Compound & Case & Theory & Remark & Result \\
\hline
Si(100) p(2×2) with buckled dimers and no adsorbates & reaction ZrCp(NMe2)3 → Zr(C5H5)(NMe2)2* + NMe2* (dissociative adsorption), lateral cell size 1.18 nm² & r2SCAN+rVV10 & - & zero-point correction to the adsorption energy before reaction 0.07 eV; zero-point correction to the reaction energy (from the separated reactants to the product) 0.06 eV \\
hydroxylated wurtzite ZnO(0001), with 5.6 bridging OH per nm² & reaction O-H* + BCl3 → O-BCl2* + HCl (first ligand exchange), 1.08 nm² cell & r2SCAN+rVV10 & includes a rearrangement of the surface; other bonds change too; the polar slab has an unscreened field & zero-point correction to the adsorption energy before reaction 0.07 eV \\
clean (10-10)-oriented GaN surface & reaction Ga(CH3)3(g) → Ga(CH3)2* + CH3* (dissociative adsorption; Ga(CH3)2 goes to the N atom and CH3 to the Sc atom) at two bonded surface atoms (bare Sc and bare N), lateral cell area of 1.32 nm² & r2SCAN+rVV10 & - & zero-point correction to the adsorption energy before reaction 0.05 eV \\
clean (10-10)-oriented In0.25Ga0.75N surface & reaction Ga(CH3)3(g) → Ga(CH3)2* + CH3* (dissociative adsorption; Ga(CH3)2 goes to the N atom and CH3 to the Ga atom) at two bonded surface atoms (bare Ga and bare N), lateral cell area of 1.39 nm² & r2SCAN+rVV10 & one random arrangement of the alloy & zero-point correction to the adsorption energy before reaction 0.04 eV; zero-point correction to the reaction energy (from the separated reactants to the product) 0.06 eV \\
monoclinic ZrO2(-111), hydroxylated with 2.3 nm⁻² terminal OH, 2.3 nm⁻² bridging OH and 2.3 nm⁻² H2O & reaction O-H* + SiH2(NEt2)2 → O-SiH2(NEt2)* + HNEt2 (first ligand exchange), lateral cell area of 1.33 nm² & r2SCAN+rVV10 & - & zero-point correction to the adsorption energy before reaction 0.01 eV; zero-point correction to the reaction energy (from the separated reactants to the separated products) 0.02 eV \\
TiN(111) surface with every next-layer N site occupied by NH & reaction N-H* + Zr(NMe2)4 → N-Zr(NMe2)3* + HNMe2 (first ligand exchange), lateral cell area of 0.93 nm² & r2SCAN+rVV10 & - & zero-point correction to the adsorption energy before reaction 0.02 eV; zero-point correction to the reaction energy (from the separated reactants to the separated products) 0.02 eV \\
hydroxylated anatase TiO2(001) with 4.7 terminal OH/nm² & reaction O-H* + Ti(OtBu)4 → O-Ti(OtBu)3* + tBuOH (first ligand exchange), lateral cell area of 1.28 nm² & r2SCAN+rVV10 & crowded by its periodic images & zero-point correction to the adsorption energy before reaction -0.01 eV \\
α-AlF3, (11-20) surface & ligand transfer F* + Hacac → acac* + HF, which hands acac to a top Al atom (originally bonded to 5 F), A = 1.39 nm² per surface cell & r2SCAN+rVV10 & - & zero-point correction to the adsorption energy before reaction 0.02 eV \\
clean GaAs(110) & reaction Ga(C2H5)3(g) → Ga(C2H5)2* + C2H5* (dissociative adsorption; Ga(C2H5)2 goes to the As atom and C2H5 to the Ga atom) at two bonded surface atoms (bare Ga and bare As), 1.35 nm² cell & r2SCAN+rVV10 & - & zero-point correction to the adsorption energy before reaction 0.00 eV; zero-point correction to the reaction energy (from the separated reactants to the product) 0.01 eV \\
β-Si3N4(0001) with 6.0 NH2 and 6.0 NH per nm² & etch step (*N)SiF3 + CF4(g) → *N(CF3) + SiF4(g) (CF4 breaking the last Si-N back bond; once the site has reacted with 2 HF; the site also has a dative bond), 1.50 nm² cell & r2SCAN+rVV10 & the reference surface relaxed to a lower form & zero-point correction to the adsorption energy before reaction 0.02 eV; zero-point correction to the reaction energy (from the separated reactants to the separated products) -0.02 eV \\
bromine-passivated Ge(100)-2×1 surface with one bromine atom on each dimer atom & etch step (*Ge)2GeBr2 + HCl(g) → (*Ge)GeBr2Cl + *GeH (HCl breaking the Ge-Ge back bond; once the site has reacted with 1 Br2), 1.28 nm² slab model & r2SCAN+rVV10 & includes the strain of a crowded layer; one ligand starts as a bridge to another atom & zero-point correction to the adsorption energy before reaction 0.02 eV \\
diamond(100)(2×1) with each dimer atom capped by one H & etch step (*C)2(*CH)CH + OH(g) → (*C)2(*CH)C• + H2O(g) (OH• taking H), A = 1.01 nm² per surface cell & r2SCAN+rVV10 & - & zero-point correction to the adsorption energy before reaction 0.03 eV; zero-point correction to the reaction energy (from the separated reactants to the separated products) 0.01 eV \\